compound	symmetry	theory	electronic DOS in a window of about ±0.4 eV centered on the Fermi energy [states/eV per atom]
Ti₄Ir₇Ge₆	Im-3m	PW91	0.587
MgAl	R-3m	rSCAN	0.395